Simulation summary

rev-vdW-DF2 on r²SCAN+rVV10 geometries predicts that one NH3 molecule in a-SiC:H with 42 at.% H (modeled as Si40C44H60) (remark: not checked against measurements; the glass is a bond-switching model; in some cells a lower path may be missing) has a median of ETS − E_gas for permeation over 5 cells (TS: highest point of the easiest path through the glass, gas: free-gas reference state) of 1.32 eV and a diffusion energy barrier ΔE_diff (top of the easiest pathway through the glass, with the lowest-energy site as zero), median value for 5 cells of 1.82 eV. r²SCAN on r²SCAN+rVV10 geometries predicts that one H2O molecule in vitreous HfAl2O5 (at the limiting aperture of a single model cell, centered 1.73 Å from the closest atom of the undeformed glass, with a nearest contact of 1.30 Å from diffusant H to network O) (remark: not checked against measurements; a learned potential made the glass; for the intact gas, which may also react with the glass) has an energy barrier for permeation from the gas phase to the highest saddle point on the most favourable path through the glass of 1.57 eV.